DFT results

| Formula | Space group | Case | Functional | Remark | Result |
|---|---|---|---|---|---|
| ordered Cs0.5Rb0.5LaSiO4 | P2_1, #4 | temperature: 300 | Boltzmann equation in PET-MAD, on a structure that the potential relaxed and DFT didn't | - | off-diagonal share of the lattice thermal conductivity at 300 K in an MLIP-based BTE calculation 26.00 %; four-phonon scattering fraction for heat-carrying phonons at 300 K (BTE, MLIP) 6.0 %; phonon mean-free-path at a normalised accumulated thermal conductivity of 0.5 at 300 K (Peierls–Boltzmann equation, ML interatomic potential) 8.3 nm; lattice thermal conductivity along the a axis at 300 K from the Boltzmann transport equation with a machine learning interatomic potential 1.30 W/m-K; κph,b (300 K, MLIP + BTE) 1.50 W/m-K; κph ∥ c (300 K, BTE, ML potential) 1.04 W/m-K |
| BaSe2 (barium diselenide) | I4/mcm, #140 | temperature: 600, bands: hse06, carriers: electrons, doping: 19 | strained cells' levels (r2SCAN, without spin-orbit coupling) | - | electron deformation potential 0.9 eV |
| CaMg3Ti4O12 | R3 | - | r²SCAN | - | theoretical density 3.86 g/cm3; decomposition energy (negative if stable) 23 meV per atom; E_coh per atom 6.27 eV per atom |
| TiTaRe2 | R-3m | (10-11) surface | GGA-PBEsol | - | work function Φ 4.0 eV |
| TlAlGe2O6 | I41/a | (101) surface | r²SCAN | perhaps lowered by a distortion | γ_surf 1.0 J m⁻² |
| Ca3YO4 | I4/mmm | - | r²SCAN | - | bulk modulus K 128 GPa |
| (100) Bi4GeO7Te surface | Pmc2_1, #26 | - | r²SCAN | - | γ_surf 0.4 J m⁻² |
| Li2InGa2Si2As | P3m1, #156 | - | r2SCAN+rVV10 | - | magnetic moment per atom 0.0 μB/atom |
| TaMoCN | Pmm2, #25 | spin-orbit: if heavy | Ziman's formula (on r2SCAN's electron-phonon coupling, with PBEsol's spin-orbit correction) | - | d ln ρe-ph/dT at T = 300 K (r2SCAN, SOC-corrected where applicable) 0.505 % per K |
| La7Mo7O30 | P-1, #2 | - | r2SCAN+U | - | theoretical direct gap Eg^dir 1.15 eV; theoretical band gap including spin-orbit coupling 1.11 eV |
| Y2Pd2O5 | P4_2/m, #84 | - | Meep, on r2SCAN with the gap of HSE06 | - | wire grid polarizer contrast ratio at 193 nm 36.4 dB; wire grid polarizer transmission (193 nm) 28 % |
| (0001) Al2Nb6O11 surface | P-3m1, #164 | - | r²SCAN | - | γ_surf 1.3 J m⁻² |
| In3AsS3 | Cm, #8 | - | r2SCAN+rVV10 | - | mean atomic volume 27 A^3/atom |
| VW3 | Pm-3n, #223 | - | r²SCAN | - | ΔHf 0.1 eV per atom |
| (100) FeNiSb6 surface | Pn-3, #201 | no spin | r²SCAN | - | work function Φ 4.6 eV |
| (CF4)(NOF3) | P1, #1 | - | HSE | - | theoretical direct gap Eg^dir 8.08 eV |